Simulation summary

PBEsol run on ordered Ta₀.₂Nb₀.₈N (space group P6̄m2), +2% uniaxial strain along [11-20] finished: theoretical Eg = 0.00 eV
PBE run on ordered Zr₀.₂₅Ti₀.₇₅O₂ (space group P2) finished: density ρ = 4.553 g/cm3, nearest-neighbor distance averaged over all atoms = 1.898 Å, unit-cell parameter a = 4.692 Å, unit-cell parameter b = 5.632 Å, c lattice constant = 5.008 Å, lattice angle β of the conventional cell = 90.99 °